DFT results

Formula	Symmetry	Case	Method	Remark	Result
CaRhSn₂(001) surface	Cmcm	7.5 Å thick	HSE06	-	computed band gap 0.00 eV
Sr5As3	P63/mcm	Zr substituting for Sr (14-fold site), 1 in 30	PBEsol	-	density of states within about 0.4 eV of the Fermi level 0.384 states/eV per atom
Mg₂NiAl₃	P6₃/mmc	neutral V_Al, supercell of 36 atoms	HSE06	-	density of states within about 0.4 eV of the Fermi level 0.267 states/eV per atom
UPtGa	P6̄2m	Si_Ga, 16.7% Si-doped	PBEsol	-	lattice constant a 6.886 Å; lattice constant c 4.080 Å; mean distance from the doped site to its 12 nearest neighbours 2.949 Å; change in volume per atom -0.428 %
CsZnBr₃	C2/m	-	HSE06	-	volume 38.6 Å³ per atom
RbAgC2	P4/mmm	Sr substituting for Rb, 1 in 8	r²SCAN	-	substitution energy -0.60 eV
Y₆ZnTe₃S₂	C2/m	I_Te (site 1 of 2), substitution level 1/9	r2SCAN+SOC	doubtful: it includes the strain energy of another functional's geometry	substitution energy 1.03 eV
Al₆N₅P	P31m	neutral V_N (site 2 of 2), 36-atom cell, μ_i = μ_i(pure element)	MACE-MPA-0 (machine-learned potential)	-	formation energy 4.46 eV
La₂Pd₄AuAl₃	P4̄m2	-	PBEsol	-	density of states within about 0.4 eV of the Fermi level 0.604 states/eV per atom
CuC₂N₃	Cmcm	-	r2SCAN+D3(BJ)-ATM	-	computed widest gap near the Fermi level 2.390 eV; computed gap between filled and empty levels 2.390 eV
RhPtGe	F4̄3m	Pd_Rh, substitution level 1/8	r²SCAN	-	substitution energy -0.02 eV
In₃Al₂P₅	Cm	-	PBEsol	-	bulk modulus 74 GPa